Au3 La3 Ni1 (Imm2, #44) | DFT-r2SCAN | width of the hyperbolic region 0.00 eV | mean ε2 over 800–2500 nm (interband only, no Drude term) 41
Al1 Ga4 Zn1 (C2/c, #15) | DFT-r2SCAN | width of the hyperbolic region 0.00 eV | mean ε2 over 800–2500 nm (interband only, no Drude term) 80
As1 Ba1 Bi1 Cu1 (P4/nmm, #129) | r2SCAN+rVV10 | width of the hyperbolic region 1.11 eV | mean ε2 over 800–2500 nm (interband only, no Drude term) 5.9
Cu1 In3 Rh4 (P4/mmm, #123) | DFT-r2SCAN | width of the hyperbolic region 0.00 eV | mean ε2 over 800–2500 nm (interband only, no Drude term) 26
Ba3 In1 Zn10 (Immm, #71) | DFT-r2SCAN | width of the hyperbolic region 0.00 eV | mean ε2 over 800–2500 nm (interband only, no Drude term) 55
Ga1 Ge4 Pt3 Sr2 (P-4m2, #115) | DFT-r2SCAN | width of the hyperbolic region 0.00 eV | mean ε2 over 800–2500 nm (interband only, no Drude term) 32
Cd3 Tb1 (Cmcm, #63) | DFT-r2SCAN | width of the hyperbolic region 0.00 eV | mean ε2 over 800–2500 nm (interband only, no Drude term) 37
Cu4 Ga4 Y3 (Immm, #71) | DFT-r2SCAN | width of the hyperbolic region 0.00 eV | mean ε2 over 800–2500 nm (interband only, no Drude term) 30